Simulation summary

LDA predicts that a C-on-N substitution (next to 2 Hf and 4 Ti) in HfTi5N6 in P-1 (1 in 12) has a D(E) averaged from about 0.4 eV below to about 0.4 eV above EF of 0.384 states/eV per atom.
SCAN predicts that a neutral Ge monovacancy (site 1 of 2) in hexagonal FeGe in P6/mmm (36-atom cell) has a D(E) averaged from about 0.4 eV below to about 0.4 eV above EF of 0.604 states/eV per atom, a spin polarization ratio near the Fermi energy of -10.92 %, a net magnetic moment of the simulation cell (spin only) of 36.88 μB and a largest atomic spin magnetic moment of 2.255 μB.
LDA gives a Br-on-Se substitution (site 4 of 4) in Pt3S2Se4 in P3m1 (25% Br) a D(E) averaged from about 0.4 eV below to about 0.4 eV above EF of 0.426 states/eV per atom.
PBEsol gives Cd substituting for In in hcp In in P63/mmc (6.25% Cd) a D(E) averaged from about 0.4 eV below to about 0.4 eV above EF of 0.428 states/eV per atom.
PBEsol predicts that a Bi-on-Sn substitution (site 1 of 2) in Au3Ag3Sn2 in P-6m2 (25% Bi) (remark: doubtful) has a D(E) averaged from about 0.4 eV below to about 0.4 eV above EF of 0.278 states/eV per atom.
r2SCAN predicts that a neutral Si vacancy in CsCl-type SiRu in Pm-3m (32-atom cell) has a D(E) averaged from about 0.4 eV below to about 0.4 eV above EF of 0.239 states/eV per atom.
LAK predicts that NbSnS4 in P-3m1 has a D(E) averaged from about 0.4 eV below to about 0.4 eV above EF of 0.302 states/eV per atom.
PBEsol predicts that a neutral Si monovacancy in GeSi2C2Sn in I-4m2 (30-atom cell) has a D(E) averaged from about 0.4 eV below to about 0.4 eV above EF of 0.153 states/eV per atom.
optB88-vdW predicts that a P-on-S substitution (site 1 of 4) in NbW2MoS8 in P-6m2 (1 in 24) (remark: doubtful) has a D(E) averaged from about 0.4 eV below to about 0.4 eV above EF of 0.265 states/eV per atom.
r2SCAN+rVV10 predicts that a Cd-on-Re substitution in ReRu3 in P6_3/mmc (1 in 6) has a D(E) averaged from about 0.4 eV below to about 0.4 eV above EF of 0.843 states/eV per atom.
LDA predicts that a neutral B monovacancy in AlB2-type MgB2 (24-atom cell) has a D(E) averaged from about 0.4 eV below to about 0.4 eV above EF of 0.198 states/eV per atom.
PBE predicts that a Sn-on-Al substitution (site 2 of 5) in NbTiAl10 in P312 (1 in 30) has a D(E) averaged from about 0.4 eV below to about 0.4 eV above EF of 0.566 states/eV per atom.
PBEsol gives a P-on-As substitution in lautite (CuAsS) (12.5% P) a D(E) averaged from about 0.4 eV below to about 0.4 eV above EF of 0.108 states/eV per atom.
PBE predicts that Co4SiV in Pmc21 has a D(E) averaged from about 0.4 eV below to about 0.4 eV above EF of 0.881 states/eV per atom, a spin polarization ratio near the Fermi energy of -10.48 % and a largest atomic spin magnetic moment of 0.463 μB.
PBEsol predicts that a neutral As antisite on the P site in SrPd2AsP in I4mm (25-atom cell) has a D(E) averaged from about 0.4 eV below to about 0.4 eV above EF of 0.410 states/eV per atom.
PBEsol gives Ni substituting for Ru in RuIr in R-3m (1 in 16) a D(E) averaged from about 0.4 eV below to about 0.4 eV above EF of 0.940 states/eV per atom.
GFN1-xTB (tight binding) predicts that a Sc-on-Ti substitution in a sheet of TiSe2 (14.3% Sc) has a D(E) averaged from about 0.4 eV below to about 0.4 eV above EF of 0.904 states/eV per atom.
PBEsol predicts that an In-on-Ag substitution in La2AgCuSi2 in P-6m2 (1 in 4) has a D(E) averaged from about 0.4 eV below to about 0.4 eV above EF of 0.676 states/eV per atom.
optB88-vdW predicts that a Ru-on-Co substitution in CoAl in R-3m (1 in 16) has a D(E) averaged from about 0.4 eV below to about 0.4 eV above EF of 0.958 states/eV per atom, a spin polarization ratio near the Fermi energy of -15.24 % and a largest atomic spin magnetic moment of 0.488 μB.
LDA gives HfZr3N4 in C2/m a D(E) averaged from about 0.4 eV below to about 0.4 eV above EF of 0.316 states/eV per atom.
PBEsol gives a neutral W monovacancy (next to 4 Mo and 4 W) in W4Mo3 in I4/mmm (35-atom cell) a D(E) averaged from about 0.4 eV below to about 0.4 eV above EF of 0.555 states/eV per atom.
r2SCAN+rVV10 gives VMoS4 in P-1 a D(E) averaged from about 0.4 eV below to about 0.4 eV above EF of 0.484 states/eV per atom.
LDA predicts that MoN in P6_3/mmc has a D(E) averaged from about 0.4 eV below to about 0.4 eV above EF of 0.404 states/eV per atom.
r2SCAN+rVV10 gives HfWN2 in P3 a D(E) averaged from about 0.4 eV below to about 0.4 eV above EF of 0.146 states/eV per atom.